Calculated properties

When a Hf2AlC MAX phase(0001) slab [#194] is calculated with r²SCAN, the specific surface energy is 2.08 J/m².

We ran r²SCAN on a hexagonal Mg8ZnN6(0001) slab [#193] (remark: may be polar) and found that its specific surface energy is 1.59 J/m².

When an orthorhombic NbPt3(100) slab [#59] is calculated with r²SCAN, the specific surface energy is 1.95 J/m².

We ran r²SCAN+rVV10 on the (311) surface of Zr4Pd2O [Fd-3m] and found that its specific surface energy is 2.08 J/m².